compound & case & theory & remark & result \\
\hline
MgRh/AlN (000-1) stack & - & r2SCAN with HSE06 band edges & this method failed its lab check & n-SBH 2.71 eV; p-SBH 2.89 eV \\
TiSi/InP (110) stack & - & r2SCAN with HSE06 band edges & this method failed a lab check: a barrier's change between two contacts on one III–V crystal; this method failed a lab check: a barrier's change between two nitrides or other such compounds on Si or Ge & n-SBH 0.21 eV; p-SBH 1.13 eV \\
LaC2/H-terminated diamond (110) stack & - & r2SCAN with HSE06 band edges & this method failed its lab check & n-SBH 3.53 eV; p-SBH 1.77 eV \\
zinc blende-type BN (110) covered by TiN (001) & - & r2SCAN+rVV10 with HSE06 band edges & - & n-SBH 1.75 eV \\
Y2SiO5 (20-1) with a Nb (110) overlayer & - & r2SCAN+rVV10 with HSE06 band edges & this method failed a lab check: a barrier's change between two metals on one substrate & n-SBH 2.02 eV; p-SBH 4.54 eV \\
Ti5Si3 on Si(110), with segregated S & - & r2SCAN with HSE06 band edges & this method failed its lab check & n-SBH 0.31 eV; p-SBH 0.80 eV \\
amorphous Ga0.6Zr0.4O1.24N0.31 on Si & - & r2SCAN with hybrid band edges & a learned potential made the glass; this method failed its lab check & conduction band lineup (insulator measured from the semiconductor) 0.492 eV; valence band lineup (semiconductor measured from the insulator) 2.775 eV \\
Co2Si on Si(110), with segregated C & - & r2SCAN with HSE06 band edges & this method failed its lab check & n-SBH 0.59 eV; p-SBH 0.53 eV \\
1L-SnSe in contact with Mo (111) & - & r2SCAN+rVV10 with HSE06 band edges & the sheet didn't stay whole; this method failed a lab check: a barrier's change between two contacts, against spectra & n-SBH 0.68 eV; p-SBH 0.865 eV \\
1L-GaS in contact with RuO2 (110) & - & r2SCAN+rVV10 with HSE06 band edges & this method failed a lab check: a barrier's change between two contacts, against spectra & n-SBH 1.867 eV; p-SBH 1.407 eV \\
AlGaAs2 (100) [zincblende (110)] with a Ta (110) overlayer & - & r2SCAN+rVV10 with HSE06 band edges & this method failed a lab check: a barrier's change between two metals on one substrate & n-SBH 0.53 eV; p-SBH 1.22 eV \\
Rb2S5 (001) with a LaPd3 (100) overlayer & - & r2SCAN+rVV10 with HSE06 band edges & this method failed a lab check: a barrier's change between two metals on one substrate & n-SBH 1.19 eV; p-SBH 1.57 eV \\
Fm-3m YSb(100) on F-43m InP(110) & - & r2SCAN+rVV10 with HSE06 band edges & this method failed a lab check: a barrier's change between two metals on one substrate & n-SBH 0.45 eV; p-SBH 0.94 eV \\
Ccce AuSn4(010) on F-43m GaP(110) & - & r2SCAN+rVV10 with HSE06 band edges & this method failed a lab check: a barrier's change between two metals on one substrate & n-SBH 1.39 eV; p-SBH 0.82 eV \\
PbWO4 (001) covered by CuZn (110) & - & r2SCAN+rVV10 with HSE06 band edges & - & n-SBH 1.24 eV \\
YVO4 (110) covered by Hf (0001) & - & r2SCAN+rVV10 with HSE06 band edges & the interface didn't stay intact & n-SBH 0.28 eV \\
V2AlC/O-terminated diamond (001) stack & - & r2SCAN with HSE06 band edges & this method failed its lab check & n-SBH 3.38 eV; p-SBH 1.92 eV \\
silicon substituting for gallium at the Pt(311)/GaN(10-10) interface & at a coverage of 2.02 × 10¹⁴ atoms cm⁻² & r²SCAN & a lone dopant may differ; an idealized interface; this method failed its lab check on Si and Ge & Schottky barrier height for electrons 0.82 eV; p-type Schottky barrier height 1.54 eV \\
LaCu2 on InGaAs2(110) & - & r2SCAN with HSE06 band edges & this method failed its lab check & n-SBH -0.07 eV; p-SBH 0.59 eV \\
GaN–Ga0.6Sc0.4O1.5 interface & - & r2SCAN with hybrid band edges & a learned potential made the glass; this method failed a lab check: barrier for electrons & conduction band lineup (insulator measured from the semiconductor) 1.024 eV \\
P63/mmc Sm(0001) on F-43m ZnTe(110) & - & r2SCAN+rVV10 with HSE06 band edges & this method failed a lab check: a barrier's change between two metals on one substrate; 4f levels left out & n-SBH 0.81 eV; p-SBH 1.22 eV \\
4H-SiC–Al0.7Ca0.3O1.35 interface & - & r2SCAN with hybrid band edges & a learned potential made the glass; this method failed a lab check: barrier for electrons & conduction band lineup (insulator measured from the semiconductor) 0.902 eV \\
LaPt2/AlN (000-1) stack & - & r2SCAN with HSE06 band edges & this method failed its lab check & n-SBH 3.80 eV; p-SBH 1.81 eV \\
R-3m Sb(0001) on Pbcm TlF(100) & - & r2SCAN+rVV10 with HSE06 band edges & this method failed a lab check: a barrier's change between two metals on one substrate & n-SBH 1.55 eV; p-SBH 1.94 eV \\
TiSi2/Si (111) stack, with segregated Er & - & r2SCAN with HSE06 band edges & this method failed its lab check; 4f levels left out & n-SBH 0.34 eV; p-SBH 0.78 eV \\
B substituting for Si at the WSi2(110)/Si(001) interface & at a coverage of 1.12 × 10¹⁴ atoms cm⁻² & r²SCAN & an idealized interface; this method failed its lab check & Schottky barrier height for electrons 0.56 eV; p-type Schottky barrier height 0.22 eV \\
CaSb2O6 (10-12) with an Ag (100) overlayer & - & r2SCAN+rVV10 with HSE06 band edges & this method failed a lab check: a barrier's change between two metals on one substrate & n-SBH 1.28 eV; p-SBH 3.52 eV \\
V2MoO8 (010) with a ZrTe (10-10) overlayer & - & r2SCAN+rVV10 with HSE06 band edges & this method failed a lab check: a barrier's change between two metals on one substrate & n-SBH 0.04 eV; p-SBH 1.91 eV \\
LaPt5/InP (001) stack & - & r2SCAN with HSE06 band edges & this method failed its lab check & n-SBH 0.36 eV; p-SBH 0.98 eV \\
FeAs2 (101) with a TaN (10-10) [P-6m2] overlayer & - & r2SCAN+rVV10 with HSE06 band edges & this method failed a lab check: a barrier's change between two metals on one substrate & n-SBH 0.43 eV; p-SBH 0.90 eV \\
Fddd TiSi2(111) on P-3m1 MgBe2N2(10-11) & - & r2SCAN+rVV10 with HSE06 band edges & this method failed a lab check: a barrier's change between two metals on one substrate & n-SBH 3.58 eV; p-SBH 1.85 eV \\
ZrSe3 (001) with an Y4C5 (010) overlayer & - & r2SCAN+rVV10 with HSE06 band edges & this method failed a lab check: a barrier's change between two metals on one substrate & n-SBH 0.07 eV; p-SBH 0.88 eV \\